First-principles data

Crystal & Symmetry & Case & Method & Remark & Result \\
\hline
AgAuSnS2Te & Cc & - & PBEsol & - & hole conductivity effective mass (directional harmonic mean) 0.470 m₀ \\
Al4PAsSb2 & I-4 & Pb substituting for Al, 1 in 16 & HSE06 & - & computed largest energy gap near the Fermi level 0.693 eV; computed E_gap (HOMO-LUMO) 0.000 eV \\
orthorhombic Ca5Zn3 & No. 69 & copper substituting for zinc (8-fold site), 1 in 12 & OFR2 & doubtful: it includes the strain energy of another functional's geometry & energy of substitution 0.49 eV \\
tetragonal MgY5Sc4 & No. 123 & (110) surface, 4.9 Å film & WC & doubtful: it includes the strain energy of another functional's geometry & surface energy per unit area 1.16 J/m^2 \\